Computed values

Crystal & Symmetry & Case & Method & Remark & Result \\
\hline
InAgO & P-42m & - & PBE & - & DOS within ~0.4 eV of E$_F$ 0.213 states/eV per atom \\
CsRbAg$_2$F$_6$ & P4/mmm & P4/mmm order with 33% unlike pairs & PBEsol & doubtful: the cells may differ in a second way, such as a distortion that only some of them made, so their differences needn't come from the stated change & DOS within ~0.4 eV of E$_F$ 0.273 states/eV per atom; ΔE relative to the I422 configuration -0.467 meV atom⁻¹ \\
Al$_{6}$Cu$_{4}$CoIr & P2/m & at a pressure of 8 GPa & PBE & - & DOS within ~0.4 eV of E$_F$ 0.337 states/eV per atom \\
Cu$_2$PBr & P-6m2 & at 4 GPa & LDA & - & DOS within ~0.4 eV of E$_F$ 0.332 states/eV per atom \\
LuLa4Sc3Si4 & C2/m & +1% uniaxial strain along [001], other dimensions held & PBE & - & DOS within ~0.4 eV of E$_F$ 1.064 states/eV per atom \\
WCoSi & Pnma & - & WC & doubtful: the average over energy may be far from the value at the Fermi level itself, and can even change the other way & DOS within ~0.4 eV of E$_F$ 0.690 states/eV per atom \\
NiPdIn2 & C2/m & on the lattice of NiAuIn2 & PBE & - & DOS within ~0.4 eV of E$_F$ 0.474 states/eV per atom \\
SnSTe & P3m1 & +1% uniaxial strain along [0001] & r2SCAN & - & DOS within ~0.4 eV of E$_F$ 0.263 states/eV per atom \\